{"compound": "InGaZnO₄ with an amorphous structure", "system": "Zn atom (with a share of the trapped electrons; neighbours O at 1.94, 2.02 and 2.11 Å; nearest metal Ga at 2.58 Å; 1.56 Å from the defect) at an O vacancy holding one H (charge -1; as H on metal; the missing O was bonded to 1 In and 2 Ga; nearest metals Ga at 1.5 Å, Zn at 1.6 Å, Zn at 2.3 Å, Ga at 2.5 Å and Ga at 3.0 Å)", "method": "HSE06 on r2SCAN geometries", "remark": "such values missed their lab check; a learned potential made the glass; metals trap two of the electrons, and in HSE06 such forms are almost never as stable as charge +1", "QCC C_Q for Zn-67 [MHz]": -16.2, "asymmetry η_Q of the quadrupole coupling tensor": 0.80}